DFT results

According to r2SCAN meta-GGA, a 2D form of SnWMoS6 has a calculated max. energy gap near EF of 0.559 eV and a calculated E_gap (HOMO-LUMO) of 0.559 eV.
At the HSE06 hybrid DFT level, an I-on-Cl substitution (I_Cl) in trigonal Ac2NOCl in P3m1 (1 out of 9) shows a cell length a of 4.221 Å, a lattice constant c of 7.707 Å, an average of the 18 shortest interatomic distances from the doping site of 3.810 Å and a change in average atomic volume of 1.850 %.
At the r2SCAN meta-GGA level, a neutral Tl interstitial in RbHgTlCl6 in P312 (27-atom cell, from the pure elements) shows a defect formation enthalpy ΔHf of -0.4 eV.
According to HSE06 hybrid DFT, a neutral Si vacancy (site 3 of 7) in Si7Ge4Sn3 in Cm (42-atom cell) has a calculated E_gap (HOMO-LUMO) of 0.000 eV.
According to MACE-MPA-0 (machine-learned potential), the (11-20) surface of ScInN2 in P3m1 (5.3 Å film) has a specific surface energy of 1.3 J/m2.
According to DFT (PBEsol), triclinic Li2CdSiSeS2Te in P1 has a calculated energy band gap of 1.6 eV.
At the GAM level, the (100) surface of Zr2Sn in I4/mmm (9.3 Å film) shows a work function of 3.6 eV.
At the HISS level, a (1 0 0)-oriented orthorhombic BaMg2O3 surface in Immm (thickness t = 5.3 Å) shows an ionization potential (IP) of 5.5 eV.
According to BEEF-vdW, tetragonal Cd4ZnS4Te in I-4m2 has a reciprocal of the direction-averaged inverse hole effective mass of 0.557 m_e.
At the HSE06 hybrid DFT level, a (1 0 0)-oriented tetragonal CaMgSb surface in I4/mmm (thickness t = 8.8 Å) (remark: doubtful: the gap is so narrow that the bands may be crossed or inverted) shows a calculated energy band gap of 0.1 eV.
According to r2SCAN meta-GGA, the (100) surface of Ti2Pd2In in P4/mbm (3.7 Å film) has a work function of 3.9 eV.
At the HSE06 hybrid DFT level, a neutral Se monovacancy (V_Se) (next to 1 Cd, 2 Pb and 3 Sn) in triclinic PbCdSn2Se4 in P-1 (32-atom host supercell, chemical potentials taken from the elemental phases) (remark: doubtful: it includes the strain energy of another functional's geometry) shows a defect formation enthalpy ΔHf of 1.9 eV.